Computed values

| Crystal | Symmetry | Functional | Formation energy [eV per atom] |
|---|---|---|---|
| Au3Al2 | I4/mmm | PET-OMAD-S (machine-learned potential) | -0.35 |
| Zn2SnSiAs4 | I-4 | PET-MAD-S 1.6 (machine-learned potential) | -0.26 |
| TiCuPtAl | F-43m | PET-OMat-S (machine-learned potential) | -0.72 |
| Rb3Na3As2 | R-3m | HSE06 | -0.35 |